compound & system & functional & remark & result \\
\hline
reaction Al(C2H5)2(dmap)* → Al(C2H5)(dmap)* + C2H5* on Al-terminated Ni2Al3(10-11) & dmap: 1-dimethylamino-2-propoxide & optB88-vdW//rev-vdW-DF2 & this method puts whole depositions too far uphill & surface reaction energy ΔE, each adsorbate in its own cell -0.63 eV \\
Al(CH$_{2}$CHCH$_{2}$)I* → AlI* + CH$_{2}$CHCH$_{2}$* on Al-terminated NiAl(100) & - & optB88-vdW//rev-vdW-DF2 & this method puts whole depositions too far uphill & surface reaction energy ΔE, each adsorbate in its own cell -0.71 eV \\
reaction Hf(N(CH3)2)2(NH3)* → Hf(HN(CH3)2)(N(CH3)2)(NH2)* on Hf/N-terminated HfN(100) & - & RPBE//rev-vdW-DF2 & this method puts whole depositions too far uphill & surface reaction energy ΔE, each adsorbate in its own cell -0.30 eV \\
Si$_{0.5}$Ge$_{0.5}$(100)-(2×1):F (one F per dimer atom) & etch step (*Ge)(*Si)GeF2 + F2(g) → (*Si)GeF3 + *GeF (F2 breaking the Ge-Ge back bond; once the site has reacted with 1 F2), the Ge whose 2.43 Å bond is severed, initially bonded to F (1.72, 1.78 Å), Si (2.40 Å) and Ge (2.43 Å), simulation cell of 1.22 nm² & rev-vdW-DF2//r2SCAN+rVV10 & not checked against measurements; one random arrangement of the alloy & E(product) − E(separated reactants) -5.61 eV; product energy relative to the separated reactants at the best site found -5.77 eV \\